First-principles data

Compound & Case & Method & Result \\
\hline
gaseous Mo(CO)2(NO)⁺ & singlet, cation of: dicarbonyl(nitrosyl)molybdenum & ωB97X-D3(BJ) & central atom–ligand distance d(Mo–C) 1.988 Å; interatomic distance d(Mo-N) 1.762 Å; angle between two Mo–C bonds 88 degrees; C–Mo–N angle 88 degrees \\
gas-phase silylation Mo(CH2CHCH2)Cp(CO)2 + SiH4 → Mo(CH2CHCH2)(SiH3)(CO)2 + CpH & - & ωB97X-D3(BJ) & length of the first reactant's molybdenum–carbon bond undergoing reaction 2.29 Å; first-reactant Mayer bond order for the Mo–C bond that undergoes reaction 1.94; net charge on the Mo atom in reactant 1 by Hirshfeld partitioning 0.38 e; H–Si interatomic distance for the bond undergoing reaction in the second reactant 1.48 Å; Mayer bond order of the second reactant's reacting hydrogen–silicon bond 0.96 \\